DFT results

[PBEsol ΔSCF on r2SCAN+rVV10 geometries] hydroxylated monoclinic HfO2(-111), with 2.3 terminal OH and 2.3 bridging OH per nm², C atom (bonded to 2 H, N and C; one of 2 alike) of intact adsorbed SiH3(NEt2), coverage 0.76 per nm² (remark: its lab check passed, but had no case like this): C 1s binding energy (referenced to the vacuum level of the adsorbate-free surface, calibrated to one measured line) = 289.81 eV
[PBEsol ΔSCF on r2SCAN+rVV10 geometries] silanol-terminated SiO2 (α-cristobalite, (101) face) with 4.9 single ≡Si–OH sites per nm², C atom (in C10H15Sr; bonded to 3 H and C; one of 5 alike) of reacted Sr(C5Me5)2 (split into C10H15Sr (on O) and C10H16 (with H from the slab, with no bond to the surface)), coverage 0.61 × 10¹⁴ cm⁻² (remark: its lab check passed, but had no case like this; other products may be lower): C 1s binding energy (referenced to the vacuum level of the adsorbate-free surface, calibrated to one measured line) = 289.70 eV